Calculated properties

Crystal	Case	Method	Remark	Result
a Si dangling bond (backed by two Si and one O) near the interface of Al2O3 on Si(001)	0.6 Å into the Si from interface 1, the upper (001) face of Si against Al2O3, total charge 0, reaction: among the atoms of Si-H + HCl, a step that breaks Si-H and O-H and forms Si-Cl, Al-O and H-H	RPBE	one path at one site in one model; a more direct path may be much lower; not checked against measurements	ETS − EIS 0.87 eV
As dangling bond, one As, one Ga and one In backbond, near the Al2O3/In0.5Ga0.5As(001) interface with As-terminated In0.5Ga0.5As	1.4 Å into the In0.5Ga0.5As from interface 2, the lower As-terminated (001) face of In0.5Ga0.5As against Al2O3, total charge 0, reaction: among the atoms of As-Cl + H2O, a step that breaks As-Cl, Al-O, Al-O and O-H and forms As-O, O-H, O-Al, Al-Cl and Al-O	r2SCAN	one path at one site in one model; a more direct path may be much lower; an end point may not be fully relaxed; more than one step, with one saddle converged; the path dips below its start; not checked against measurements	ETS − EIS 1.81 eV
O vacancy near an interface of the Al-doped HfO2/SiO2 bilayer on Si(001)	0.2 Å into the amorphous HfO2 from interface 3, the second interface of SiO2 with HfO2, total charge 0, reaction: the O vacancy + H2 → 2 H on its cations	r2SCAN+rVV10	one path at one site in one model; may include a change elsewhere in the stack; not checked against measurements	ETS − EIS 0.36 eV; reverse activation energy 0.32 eV; total-energy change from initial to final state 0.04 eV
intact Si-O bond near the interface of HfO2/SiO2 on Si-strained Si0.75Ge0.25(001)	1.7 Å into the amorphous SiO2 from interface 1, the upper (001) face of Si0.75Ge0.25 against SiO2, total charge 0, reaction: among the atoms of Si-O + H2, a step that breaks Hf-H and H-H and forms O-H and Si-H	r2SCAN+rVV10	one path at one site in one model; a more direct path may be much lower; not checked against measurements	ETS − EIS 2.97 eV; reverse activation energy 0.96 eV
regular O atom near the interface of SiO2 on Si0.5Ge0.5(001) strained to Si	0.3 Å into the Si0.5Ge0.5 from interface 1, total charge +1, reaction: H in a bond of the channel → H on the interface's O	HISS	one path at one site in one model; more than one step, with one saddle converged; not checked against measurements	ETS − EIS 1.87 eV; reverse activation energy 1.65 eV
an N vacancy near the interface of HfO2 on GaN(0001)	4.1 Å into the GaN from interface 1, the Ga face, (0001), of GaN against HfO2, total charge +2, reaction: H in the N vacancy → the vacancy + H on a nearby anion	HSE06	one path at one site in one model; not checked against measurements	ETS − EIS 2.35 eV; reverse activation energy 1.30 eV; total-energy change from initial to final state 1.05 eV
an O vacancy near the interface of amorphous Al2O3 on SnO(001)	2.7 Å into the SnO from interface 1, total charge 0, reaction: the O vacancy + H2 → 2 H on its cations	HISS	one path at one site in one model; not checked against measurements	ETS − EIS 1.14 eV; reverse activation energy 0.94 eV; total-energy change from initial to final state 0.19 eV
a Si dangling bond (backed by three C) near the interface of SiO2 on the polar faces of 4H-SiC (model 3)	0.6 Å into the 4H-SiC from interface 1, the Si face, (0001), of 4H-SiC against SiO2, total charge 0, reaction: Si• + H2O → Si-OH + H	RPBE	one path at one site in one model; the released atom ends up bonded, not free; the top is that of the reactants' approach, before the bond breaks; not checked against measurements	ETS − EIS 0.04 eV; reverse activation energy 1.97 eV